Relaxed structures from a DFT study of these cases:
- C on O's site with added H near the interface of amorphous HfO2 on amorphous InGaZn4O7
- C on O's site near the interface of amorphous HfO2 on amorphous InGaZn4O7

They can include metastable forms and reference structures, such as a clean host or a free molecule. Learned potentials proposed many of the starting structures, and made any amorphous part.

A periodic cell (Ga11Hf40In11O157Zn44), relaxed in r2SCAN:
263
Lattice="11 0 0 0 11 0 0 0 26.5684" pbc="T T T"
O 4.36 8.553 0.055
O 2.908 6.398 0.631
O 10.892 7.077 0.556
In 1.436 2.508 0.863
O 9.673 9.445 0.9
O 6.69 8.904 0.962
O 1.879 9.973 1.065
Zn 0.052 10.791 1.098
Zn 7.282 7.046 1.151
O 6.122 5.481 1.283
Zn 2.851 8.338 1.435
Zn 5.82 1.758 1.515
O 1.203 4.46 1.472
O 5.139 10.937 1.472
In 7.936 10.407 1.688
O 10.791 1.552 2.02
Zn 4.376 5.924 2.002
Zn 3.281 0.029 2.089
O 7.733 1.393 2.247
Zn 10.091 7.84 2.227
O 2.562 1.796 2.472
O 5.254 3.252 2.536
Zn 5.472 9.079 2.6
O 8.798 4.079 2.69
Zn 6.824 4.318 2.733
Ga 9.212 2.32 2.797
O 8.34 7.203 2.792
O 4.146 7.743 2.829
Zn 1.376 5.135 3.245
O 3.367 5.374 3.614
O 0.018 6.465 3.649
O 6.964 9.914 3.626
Zn 0.902 1.802 3.731
In 3.654 3.172 3.795
O 10.206 9.125 3.893
O 3.909 10.497 3.933
In 8.937 5.671 4.159
Zn 5.683 0.19 4.436
O 1.621 3.491 4.43
O 9.878 1.822 4.517
O 2.11 8.3 4.508
O 6.975 4.851 4.636
Zn 8.155 8.716 4.609
Ga 3.518 6.97 4.657
Zn 10.112 10.885 4.734
Ga 0.329 7.901 4.785
O 4.977 2.021 5.032
O 1.197 0.24 5.066
Ga 2.672 9.969 5.147
Zn 6.325 3.322 5.546
O 8.196 7.146 5.712
O 5.002 7.355 5.673
Zn 0.974 4.651 5.941
O 9.973 4.915 5.879
Zn 9.506 3.018 6.133
O 8.818 10.265 6.056
Zn 6.444 6.1 6.162
O 2.341 6.053 6.273
O 5.92 10.793 6.418
Ga 1.11 1.301 6.634
O 0.024 7.877 6.59
O 7.712 2.352 6.718
Zn 4.613 1.315 6.795
Zn 5.294 8.906 6.799
O 3.209 9.377 6.85
Ga 7.647 0.436 6.885
O 0.414 2.958 6.942
O 5.29 4.458 6.941
O 2.788 1.019 7.322
In 9.39 6.51 7.371
Zn 10.137 9.501 7.398
Zn 3.629 5.232 7.54
Zn 1.897 7.592 7.603
O 10.983 0.266 7.683
O 7.56 5.508 8.049
O 6.288 8.27 8.421
Ga 2.595 10.383 8.395
In 6.535 3.614 8.487
O 5.117 1.989 8.568
O 7.72 0.184 8.685
O 10.698 5.55 8.737
Zn 0.619 3.832 8.752
O 9.367 8.346 8.814
O 3.424 6.839 8.918
O 1.373 9.052 8.865
O 2.581 4.1 8.973
Zn 3.265 2.315 9.304
Zn 5.773 0.402 9.415
Ga 0.144 0.871 9.431
Zn 4.594 8.285 9.498
O 4.14 10.189 9.537
O 1.98 0.74 9.746
In 6.694 6.404 9.75
O 10.677 2.554 9.857
In 7.697 9.274 9.852
O 5.332 4.808 10.227
Zn 8.277 1.28 10.397
O 7.37 3.053 10.377
In 10.858 8.935 10.386
In 3.314 5.464 10.532
Ga 10.286 5.841 10.477
O 10.05 10.88 10.489
O 8.436 6.058 10.959
O 5.98 8.049 10.982
O 6.837 10.913 10.959
O 3.901 2.017 11.248
O 0.477 7.084 11.158
In 3.231 10.953 11.355
Zn 5.6 3.206 11.544
Zn 8.499 4.089 11.616
O 8.943 8.862 11.638
O 10.49 4.474 11.708
Zn 10.736 2.511 11.844
O 1.574 9.765 11.901
Zn 2.046 7.905 12.1
O 2.305 4.717 12.247
O 8.984 1.688 12.26
O 3.764 7.009 12.275
Zn 2.652 2.808 12.495
Zn 9.198 10.638 12.506
Zn 8.463 7.266 12.601
Zn 6.241 0.092 12.741
Ga 5.186 8.153 12.714
O 4.589 10.053 12.816
O 1.041 1.669 13.057
O 6.135 2.005 13.086
Zn 0.509 5.561 13.073
O 5.093 4.358 13.344
O 8.302 4.127 13.565
O 6.693 7.34 13.596
Zn 1.016 10.69 13.581
Zn 3.508 5.439 13.664
O 1.388 7.353 13.831
Ga 7.987 2.164 13.887
Zn 6.684 5.202 13.921
O 9.678 6.453 13.924
O 7.752 0.006 13.951
O 10.271 9.971 14.141
O 3.05 2.645 14.415
Zn 10.59 8.063 14.445
O 0.26 4.391 14.635
O 9.778 1.841 14.744
Hf 5.107 2.677 14.788
O 4.635 8.361 14.79
Zn 4.239 10.384 14.865
Hf 1.042 2.579 15.03
O 2.277 10.104 15.012
Hf 9.371 4.897 15.347
Hf 2.621 7.915 15.347
O 7.014 2.91 15.4
O 3.032 5.957 15.532
Hf 8.694 10.268 15.61
O 7.296 5.782 15.718
Hf 6.593 7.768 15.677
O 8.658 8.229 15.844
O 4.986 0.865 15.91
O 9.837 2.752 15.875
O 4.918 4.163 16.149
O 0.748 8.249 16.201
O 0.809 1.104 16.358
O 6.668 9.697 16.413
O 8.01 0.803 16.694
O 2.009 3.311 16.765
O 10.04 6.044 16.933
Hf 1.354 10.307 17.043
O 5.417 7.003 17.145
O 10.095 10.031 17.119
Hf 3.286 4.754 17.183
O 3.012 8.874 17.174
O 8.573 4.209 17.258
Hf 6.587 4.612 17.395
Hf 6.154 0.416 17.523
Hf 10.293 7.901 17.526
Hf 8.934 2.258 17.79
O 6.914 2.658 18.203
O 10.691 3.57 18.21
O 2.3 0.495 18.343
Hf 1.147 2.174 18.382
O 2.872 6.333 18.435
Hf 4.251 7.901 18.409
O 4.842 4.423 18.582
O 10.365 1.039 18.652
O 5.074 9.919 18.737
O 7.606 5.886 18.804
O 8.77 8.469 18.833
O 0.533 9.204 18.81
Hf 9.606 5.114 18.943
O 7.831 0.472 19.184
O 5.104 1.544 19.238
O 2.325 3.843 19.218
O 0.145 6.621 19.162
Hf 9.5 10.346 19.366
O 8.827 3.082 19.88
O 5.554 7.336 19.893
Hf 4.142 3.308 20.096
Hf 1.726 5.644 20.13
Hf 7.613 7.523 20.208
Hf 7.051 2.041 20.331
Hf 4.403 10.957 20.379
O 0.765 2.054 20.519
O 2.732 7.581 20.648
Hf 1.178 8.917 20.65
O 2.477 10.383 20.716
O 10.825 4.653 20.75
O 8.873 6.231 20.955
O 10.759 10.432 21.014
O 5.893 3.547 21.057
O 3.463 1.679 21.227
O 3.522 5.002 21.236
O 8.345 9.512 21.185
O 6.165 0.499 21.373
Hf 10.137 2.81 21.502
Hf 4.702 7.329 21.732
O 4.776 9.404 21.745
Hf 1.672 0.879 21.89
O 10.895 7.905 22.023
O 6.738 7.899 22.138
O 7.99 2.563 22.236
O 1.359 5.874 22.307
Hf 10.129 5.896 22.489
Hf 6.643 9.959 22.606
O 5.751 5.824 22.695
O 10.803 1.241 22.838
O 1.739 3.101 22.899
Hf 6.567 4.037 22.943
O 1.442 9.611 22.933
Hf 9.926 9.796 22.857
O 10.309 3.935 23.161
Hf 2.907 4.58 23.157
O 3.543 7.281 23.39
O 8.31 10.901 23.437
O 8.255 5.424 23.498
Hf 1.493 7.623 23.502
O 4.617 3.439 23.591
O 8.838 8.235 23.759
O 2.268 0.883 23.886
Hf 7.092 7.056 24.121
O 5.766 0.599 24.186
O 6.097 8.886 24.436
Hf 0.508 2.384 24.51
O 10.898 6.694 24.49
Hf 7.719 1.333 24.733
Hf 4.074 1.837 24.849
O 7.179 3.417 24.85
O 2.378 5.629 24.814
O 10.728 9.699 24.792
Zn 9.136 4.049 24.872
O 9.521 2.033 25.047
Hf 1.821 10.364 25.218
O 5.582 6.051 25.253
O 2.077 8.324 25.299
Hf 3.869 7.055 25.485
O 2.412 2.882 25.571
O 10.97 4.048 25.707
Hf 9.81 8.1 25.691
O 3.711 10.981 25.725
O 8.134 7.03 25.924
O 0.759 0.898 26.082
Hf 5.566 10.091 26.081
O 7.375 0.188 26.287
O 5.17 2.515 26.344
Zn 5.91 4.325 26.254
Hf 1.037 5.615 26.414
